Compound; Symmetry; Functional; Remark; Formation energy referenced to the P4/mmm phases of BaPbSn₂O₆ and CaPbSn₂O₆ [meV/atom]
Sn₄Pb₂CaBaO₁₂; P4/mmm, no. 123; DFT (LDA); doubtful: it includes the strain energy of another functional's geometry; 3.311